Sc3ZnN in R-3c | HISS | theoretical E_gap 0.0 eV
MnNiF6 in R-3, Ti incorporated on the Mn sublattice, sublattice concentration 1/4 | optB88-vdW | ΔE_sub -5.4 eV